{"compound": "ScIrF6", "space_group": "R-3", "method": "r2SCAN", "field gradient Vzz (Sc) [×10²¹ V/m²]": -0.73, "field gradient's asymmetry (Sc)": 0.00, "quadrupole coupling size (Sc) [MHz]": 3.90, "highest NQR line (Sc) [MHz]": 0.836, "field gradient Vzz (F) [×10²¹ V/m²]": 15.3, "field gradient's asymmetry (F)": 0.13}
{"compound": "GdCsTeS", "space_group": "P-6m2, No. 187", "method": "r2SCAN+rVV10", "mean electron mass [electron masses]": 0.60}
{"compound": "Mg2Pd2Au7", "space_group": "Immm", "method": "r2SCAN", "field gradient Vzz (Mg) [×10²¹ V/m²]": 0.72, "field gradient's asymmetry (Mg)": 0.34, "quadrupole coupling size (Mg) [MHz]": 3.45, "highest NQR line (Mg) [MHz]": 1.01, "field gradient Vzz (Pd) [×10²¹ V/m²]": 3.92, "field gradient's asymmetry (Pd)": 0.58}
{"compound": "Ti₅Ta₅Mo₂ intermetallic", "space_group": "C2/m, No. 12", "method": "r2SCAN", "electrons per atom (filled shells, Ti 3d)": 2.8, "band centre from the Fermi level (filled shells, Ti 3d) [eV]": -1.33, "electrons per atom (filled shells, Ta 5d)": 4.1, "band centre from the Fermi level (filled shells, Ta 5d) [eV]": -1.78, "electrons per atom (filled shells, Mo 4d)": 5.5, "band centre from the Fermi level (filled shells, Mo 4d) [eV]": -1.70}